Q: What does PBEsol + Landauer transport give for Al impurity at the bcc Mo Σ9 (221)[1-10] symmetric tilt GB (replacing Mo, 3.36 solute atoms per nm²) (remark: the same calculation in r2SCAN missed its lab check on pure metals' clean boundaries; may not be converged)?
A: The solute contribution to the specific grain boundary resistance is 0.193 fΩ m², the specific resistance is 1.04 fΩ m², the mean electron reflection probability is 56.2 % and the G/A (Landauer) is 0.5415 ×10¹⁵ S/m².

Task: estimate the r2SCAN+rVV10 result for an N atom (in C11H25HfN3; bonded to H, 2 C and Hf; donating an H bond to O; N-C 1.47 to 1.48 Å, N-Hf 2.39 Å) of reacted HfCp(NMe2)3 (turned into C11H25HfN3 (with H2 from the slab, on O)) on (0001)-oriented crystalline SiO2 (α-quartz) with 9.7 geminal surface hydroxyls per nm² (surface coverage 0.70 nm⁻²) (remark: other products may be lower).
Answer: N–H bond length 1.02 angstrom, H···O distance as donor D in D–H···O 2.01 angstrom and height along the surface normal, measured from the adsorbate-free slab's topmost heavy atom 2.3 angstrom

Task: estimate the r2SCAN+rVV10 result for an Al atom (in C2H6Al; bonded to 2 C, and to F of the surface) of reacted AlMe3 (split into C2H6AlF (with F from the slab, with no bond to the surface) and CH3 (on Si)) on β-Si3N4(0001) with 6.0 F and 6.0 NH per nm² (surface coverage 0.67 nm⁻²) (remark: other products may be lower).
Answer: Al–C bond length 1.94 angstrom, adsorbate–substrate bond distance d(Al–F) 1.69 angstrom and height along the surface normal, measured from the adsorbate-free slab's topmost heavy atom 2.1 angstrom

Q: What does PBEsol ΔSCF on r2SCAN+rVV10 geometries give for an O atom (bonded to C and Si; O-C 1.42 Å, O-Si 1.64 Å) of intact adsorbed Si(OEt)4 on clean amorphous InGaZnO4 (surface coverage 0.86 nm⁻²) (remark: its lab check passed, but had no case like this; one small patch, and a learned potential made the glass; at best metastable, as a reacted form is lower)?
A: The O 1s BE (vs. E_vac of the adsorbate-free surface, one-point calibration to experiment) is 537.63 eV and the ΔEB(O 1s) relative to the substrate line is 1.54 eV.